DFT results

r²SCAN+U run on InTiO3 (P2/m) finished: density = 5.36 g/cm³, energy relative to the most stable decomposition products = 142 meV per atom
r²SCAN run on tetragonal Li₂Cu₅AsCl (P4/nmm, tetragonal) finished: density = 5.81 g/cm³, energy relative to the most stable decomposition products = 33 meV per atom, cohesive energy = 3.55 eV atom⁻¹, electronic density of states at the Fermi level N(E_F) = 0.28 per eV per atom
r²SCAN+rVV10 run on HfMoO5 (P4/n) finished: density = 5.94 g/cm³, energy relative to the most stable decomposition products = 88 meV per atom, cohesive energy = 6.61 eV atom⁻¹
r²SCAN+rVV10 run on triclinic SnS₃ (P-1, triclinic) finished: density = 3.58 g/cm³, energy relative to the most stable decomposition products = 12 meV per atom, cohesive energy = 3.55 eV atom⁻¹
r²SCAN run on monoclinic BaSr₂MoSe₆ (P2, monoclinic) finished: density = 5.00 g/cm³, energy relative to the most stable decomposition products = 64 meV per atom, cohesive energy = 4.24 eV atom⁻¹
r²SCAN run on monoclinic Nb₇C₂ (C2/m, monoclinic) finished: density = 7.99 g/cm³, energy relative to the most stable decomposition products = 68 meV per atom, cohesive energy = 7.02 eV atom⁻¹, electronic density of states at the Fermi level N(E_F) = 0.61 per eV per atom
r²SCAN run on orthorhombic Ba₃MoS₆ (Cmc2₁, orthorhombic) finished: density = 3.43 g/cm³, energy relative to the most stable decomposition products = 159 meV per atom, cohesive energy = 4.55 eV atom⁻¹
r²SCAN run on rhombohedral HfSi₂N₄ (R-3, rhombohedral) finished: density = 5.76 g/cm³, energy relative to the most stable decomposition products = 86 meV per atom, cohesive energy = 6.37 eV atom⁻¹
r²SCAN run on monoclinic silicon(IV) oxide (P2/m, monoclinic) finished: density = 3.98 g/cm³, energy relative to the most stable decomposition products = 235 meV per atom, cohesive energy = 6.24 eV atom⁻¹ [experiment: SiO2 (hexagonal): density = 2.65 g/cm³ (298 K); SiO2 (phase not stated): cohesive energy = 424 kcal/mol]
r²SCAN run on Fe6CoPt2 (I4/mmm) finished: density = 11.41 g/cm³, energy relative to the most stable decomposition products = 44 meV per atom, cohesive energy = 5.08 eV atom⁻¹, electronic density of states at the Fermi level N(E_F) = 0.71 per eV per atom
r²SCAN+rVV10 run on triclinic FeBSe₃ (P-1, triclinic) finished: density = 4.00 g/cm³, energy relative to the most stable decomposition products = 81 meV per atom, cohesive energy = 4.09 eV atom⁻¹
GGA-PBEsol run on orthorhombic CoPdGe (Pnma, orthorhombic) finished: density = 10.14 g/cm³, energy relative to the most stable decomposition products = 48 meV per atom, electronic density of states at the Fermi level N(E_F) = 0.78 per eV per atom
r²SCAN+rVV10 run on orthorhombic YRhTiO₅ (Pbam, orthorhombic) finished: density = 5.76 g/cm³, energy relative to the most stable decomposition products = 21 meV per atom, cohesive energy = 6.50 eV atom⁻¹
r²SCAN+rVV10 run on tetragonal Co₃MnSe₄ (I4/mmm, tetragonal) finished: density = 6.43 g/cm³, energy relative to the most stable decomposition products = 150 meV per atom, cohesive energy = 3.97 eV atom⁻¹
r²SCAN run on orthorhombic ScSi₃N₅ (Pnma, orthorhombic) finished: density = 3.28 g/cm³, energy relative to the most stable decomposition products = 85 meV per atom, cohesive energy = 6.06 eV atom⁻¹
r²SCAN run on GeB4CO6 (F-43m) finished: density = 3.96 g/cm³, cohesive energy = 6.36 eV atom⁻¹
r²SCAN run on trigonal Co₄CuC₄ (P-3m1, trigonal) finished: density = 6.80 g/cm³, energy relative to the most stable decomposition products = 199 meV per atom, cohesive energy = 5.72 eV atom⁻¹, electronic density of states at the Fermi level N(E_F) = 0.40 per eV per atom
r²SCAN run on hexagonal Mn₅Si₃B (P6₃/mcm, hexagonal) finished: density = 5.98 g/cm³, energy relative to the most stable decomposition products = 30 meV per atom, cohesive energy = 4.39 eV atom⁻¹, electronic density of states at the Fermi level N(E_F) = 0.33 per eV per atom
r²SCAN run on AuScO (Pbam) finished: density = 9.50 g/cm³, energy relative to the most stable decomposition products = 88 meV per atom, cohesive energy = 5.79 eV atom⁻¹, electronic density of states at the Fermi level N(E_F) = 0.14 per eV per atom
r²SCAN+rVV10 run on AlWO5 (P4/nmm) finished: density = 5.49 g/cm³, energy relative to the most stable decomposition products = 227 meV per atom, cohesive energy = 6.08 eV atom⁻¹, electronic density of states at the Fermi level N(E_F) = 0.28 per eV per atom
r²SCAN+rVV10 run on monoclinic NbPdS₃ (C2/m, monoclinic) finished: density = 4.92 g/cm³, energy relative to the most stable decomposition products = 48 meV per atom, cohesive energy = 4.97 eV atom⁻¹, electronic density of states at the Fermi level N(E_F) = 0.28 per eV per atom
r²SCAN+U run on NaNi2In3O7 (R-3m) finished: density = 5.38 g/cm³, electronic density of states at the Fermi level N(E_F) = 0.023 per eV per atom
r²SCAN+rVV10 run on triclinic K₂NiC₂₅N(PF₆)F₄ (P1, triclinic) finished: density = 2.19 g/cm³, energy relative to the most stable decomposition products = 93 meV per atom, cohesive energy = 6.34 eV atom⁻¹, electronic density of states at the Fermi level N(E_F) = 0.10 per eV per atom
r²SCAN run on Sc3Co3InGe2 (P-62m) finished: density = 6.33 g/cm³, energy relative to the most stable decomposition products = 84 meV per atom, cohesive energy = 4.55 eV atom⁻¹, electronic density of states at the Fermi level N(E_F) = 0.44 per eV per atom